First-principles data

With DFT-PBEsol, we obtain for trigonal CuPdAu₇ (P3̄1m) a mean atomic volume of 16.4 A^3/atom.
Calculations on orthorhombic Mg₂La₃Sn (Cmmm) (+1.2% strain applied along the [010] axis) with DFT-PBEsol yield a mean atomic volume of 29.7 A^3/atom.
Calculations on monoclinic AsNO (Cc) with DFT (r2SCAN) yield a mean atomic volume of 15.0 A^3/atom.
With PET-OMat-S (machine-learned potential), we obtain for monoclinic Au₆Sn₅ (C2/c) (+0.75% (001) biaxial strain) a mean atomic volume of 23.5 A^3/atom.
With DFT (r2SCAN), we obtain for rhombohedral Mg₃SnSeTe₃ (R3m) a mean atomic volume of 26.6 A^3/atom.
With r2SCAN+D3(BJ), we obtain for triclinic C₇H₇IN₂Se (P1̄) (P = 2 GPa) a mean atomic volume of 11.3 A^3/atom.
Calculations on tetragonal AgTlCoCl₄ (I4̄) (moments aligned in the same direction) with DFT (r2SCAN) yield a mean atomic volume of 30.4 A^3/atom.
With PBEsol+D3(BJ), we obtain for orthorhombic Sb₂S₂Se (Immm) a mean atomic volume of 24.8 A^3/atom.